Computed values

Crystal; Space group; Case; Functional; Energy in PBEsol above the mixture of its competing phases [meV per atom]
La3SiN; #62; compare: mixture; PBEsol against the same mixture relaxed again; 26